DFT results

r2SCAN+SOC run on ordered Sc0.5Al0.5N in Pmc21, n-type carriers finished: Seebeck coefficient at 300 K (doping 1e+18 per cm³) = -632 μV/K, Seebeck coefficient at 300 K (doping 1e+19 per cm³) = -434 μV/K, Seebeck coefficient at 300 K (doping 1e+20 per cm³) = -244 μV/K, Seebeck coefficient at 300 K (doping 1e+21 per cm³) = -92 μV/K
r2SCAN+SOC run on La3SbN2 in Pmmn (remark: The undoped crystal's own electrons and holes change the coefficient by 10 μV/K or more up to 10¹⁸ per cm³ at 300 K, up to 10¹⁹ at 600 K and up to 10²⁰ at 900 K, and the second set's often at heavier doping and lower temperature too. Those values hang on the gap, and on giving electrons and holes the same relaxation time. r2SCAN usually makes a gap too narrow. HSE06 gives these bands a gap of 0.25 eV) finished: undoped Seebeck coefficient (300 K) = -38 μV/K, undoped Seebeck coefficient (600 K) = 12 μV/K, undoped Seebeck coefficient (900 K) = 24 μV/K